Q: What does GGA-PBEsol give for manganese hexafluorotitanate (MnTiF₆) (space group R3̄)?
A: The bulk elastic modulus is 12 GPa.

Q: What does LDA give for Pb₃AsClBr₂ (space group P4/mmm) (remark: doubtful: differences from other cells or methods may come from unequal k-meshes, smearings or other settings)?
A: The bulk elastic modulus is 45 GPa.

Task: estimate the Stillinger-Weber (force field) result for ZnHgSe₂ (space group P4̄m2).
Answer: bulk elastic modulus 58 GPa

Task: estimate the r²SCAN result for CuAl3As2S2 (space group P-4m2).
Answer: bulk elastic modulus 82 GPa

Task: estimate the HSE result for Ta4C3P (space group R-3m).
Answer: bulk elastic modulus 294 GPa

Q: What does HSE03 give for Ti₂GaAl₃ (space group R3̄m) (on the lattice of Hf2GaAl3)?
A: The bulk elastic modulus is 82 GPa.

Q: What does PET-MAD-S 1.6 (machine-learned potential) give for pyrite platinum diphosphide?
A: The bulk elastic modulus is 160 GPa.

Q: What does PET-OMat-S (machine-learned potential) give for WPt₇ (space group Fm3̄m)?
A: The bulk elastic modulus is 250 GPa.

Task: estimate the GGA-PBEsol result for Fr₃CuAg₂Bi₂ (space group C2/m).
Answer: bulk elastic modulus 17 GPa

Task: estimate the GGA-PBEsol result for V₅W₂ (space group R3̄m).
Answer: bulk elastic modulus 230 GPa

Q: What does MACE-MPA-0 (machine-learned potential) give for Ge₂Si₅C₅Sn₂ (space group R3m)?
A: The bulk elastic modulus is 112 GPa.

Task: estimate the r2SCAN+rVV10 result for CuCoSe₂ (space group P4̄m2) (on the lattice of MnCoSe2) (remark: doubtful: it relaxed to a cell whose proportions differ from the given one's by over 8%).
Answer: bulk elastic modulus 14 GPa